Simulation summary

At the PBEsol level, the band of the torsion of OH bonded to Si (one mode per cell) at the reacting site after the step O-H* + Si(nPr)(OMe)3 → O-Si(nPr)(OMe)2* + MeOH on SiO2(101) (α-cristobalite, 4.9 single silanols/nm²) (in-plane cell area of 1.6 nm²) (remark: not checked against measurements; the product may have lower forms) shows an infrared intensity (per cell, field normal to the surface) of 11 km/mol.